Simulation summary

Q: What does GGA-PBE give for Rb₃PdH₅ [P4/mbm]?
A: The formation energy from the elements is -0.2 eV/atom.

Task: estimate the GW (G0W0@r2SCAN) result for Ag₃NbSe₄ [P4̄3m] (start: r²SCAN).
Answer: calculated band gap E_g 2.5 eV